DFT results

Crystal	Symmetry	Case	Theory	Remark	Shortest Sc–O separation, defect charge +4 [Å]	Sc off-site displacement, q = +4 [Å]	Shortest Sc–O separation, defect charge +2 [Å]	Sc off-site displacement, q = +2 [Å]	Shortest Sc–O separation, defect charge +1 [Å]	Sc off-site displacement, q = +1 [Å]
ferroelectric LiNbO3	R3c	Sc on Nb's site	HSE06	this charge state isn't settled	1.91	0.56	1.95	0.32	1.95	0.58